DFT results

According to rev-vdW-DF2, the reaction CH3CH2CHC* → CH3CHCHC* + H* on Ru(10-11) has a d(C–H) at the transition state for the bond being cleaved of 1.46 Å, a TS imaginary mode frequency with a frozen slab (absolute value) of 783 cm⁻¹, a net adsorbate charge at the transition state from Bader analysis of -0.56 e and a zero-point energy contribution to the forward activation barrier of -0.13 eV.